Simulation summary

HSE run on BaGd2Se3 (space group C2/m), +1.6% biaxial strain in the (100) plane, other dimensions held finished: calculated electronic band gap = 0.00 eV